monoclinic Y4CoZn (C2/c)
functional: r²SCAN
PDOS(E_F) of yttrium 4d orbitals per eV per atom of Y: 0.77
PDOS(E_F) of cobalt 3d orbitals per eV per atom of Co: 0.38
PDOS(E_F) of zinc 3d orbitals per eV per atom of Zn: 0.011